DFT results

crystal, space group, case, theory, remark, result
InCuPtSc, No. 216, -, hybrid DFT (HSE06), -, DOS near EF (about ±0.2 eV) 0.410 states/eV per atom; average vF 7.214 10⁵ m/s
Zn6CdSe7, No. 160, +1.5% (0001) biaxial strain, hybrid DFT (HSE06), -, a-axis lattice constant 4.131 Å; cell length c 69.44 Å; mass per unit volume 5.133 g/cm³; average nearest-neighbor distance ⟨dNN⟩ 2.481 Å; shortest bond length from Se to its first coordination sphere 2.463 Å; largest Se–ligand distance in the first coordination shell 2.649 Å
C2H8INOGe, P-1, at 4.5 GPa, rVV10, -, V/N 10.0 Å^3/atom
Pb6SSe2Te3, No. 12, -, PET-MAD-S 1.6 (machine-learned potential), -, GH 21.70 GPa; Young's modulus (Voigt–Reuss–Hill average) 55.92 GPa; VRH Poisson's ratio 0.288; longitudinal sound velocity vl (polycrystalline) 3.040 km s⁻¹; shear sound speed (polycrystalline) 1.658 km s⁻¹; elastic Debye temperature θD 173.7 K
Ta2ZrS2Se4, P3m1, -, rev-vdW-DF2, -, DOS near EF (about ±0.2 eV) 0.654 states/eV per atom
Pt2NbLi, No. 123, -, PET-OMAD-S (machine-learned potential), -, GH 62.80 GPa; Young's modulus (Voigt–Reuss–Hill average) 161.5 GPa; stiffness matrix element C11 217.2 GPa; stiffness matrix element C12 106.8 GPa; stiffness matrix element C13 102.3 GPa; stiffness matrix element C33 126.6 GPa
InAg7, No. 225, -, PET-OMat-S (machine-learned potential), without LO-TO splitting, maximum zone-center phonon frequency (no LO-TO splitting) 153 1/cm
TiSe5, Cmcm, +2.4% biaxial strain in the (010) plane, rev-vdW-DF2, -, V/N 25.2 Å^3/atom